Computed values

Within MACE-MPA-0 (machine-learned potential), PtNi2Te3Se2S (P1) (remark: doubtful: it includes the strain energy of another functional's geometry) is found to have an energy of mixing from PtNi2Te3Se3 and PtNi2Te3S3 in the R3 structure of 0.139 meV/atom.
PtNi2Te3SeS2 (P1) was studied in MACE-MPA-0 (machine-learned potential) (remark: doubtful: it includes the strain energy of another functional's geometry), where its energy of mixing from PtNi2Te3Se3 and PtNi2Te3S3 in the R3 structure equals 0.159 meV/atom.